According to DFT-r2SCAN, NiPd2Zn intermetallic (space group I4/mmm, No. 139) has a mean Bader charge (Ni) of 0.25 e, a mean Bader charge (Pd) of -0.37 e and a mean Bader charge (Zn) of 0.50 e.